Simulation summary

[PBEsol ΔSCF on r2SCAN geometries] monoclinic hafnium dioxide in P21/c, O_i–H_i, charge +1, on the O site with 3 Hf at 2.04 to 2.14 Å, atom: Hf with 8 O at 2.05 to 2.30 Å, 2.1 Å from the defect (remark: such values missed their lab check, which had only other elements; the frozen core may make Hf's shifts 10 to 20% too large): core-level Hf 4f binding-energy shift (relative to the perfect crystal) = 0.38 eV
[HSE06 ΔSCF] amorphous HfO2/amorphous SiO2 heterostructure, Hf atom (bonded to 5 O at 1.90 to 2.14 Å; 2.4 Å from the defect's centre; 0.6 Å into the amorphous HfO2 from the interface) at an O vacancy (charge +2; 2.7 Å into the amorphous HfO2 from the interface) in a stack (remark: atoms' shifts narrowly missed their lab check; one small model of the interface; includes a wider rearrangement of the stack; the frozen core made Hf's shifts 21% too large in test molecules): core-level Hf 4f binding-energy shift (relative to the mean line inside the amorphous HfO2 without the defect) = 0.69 eV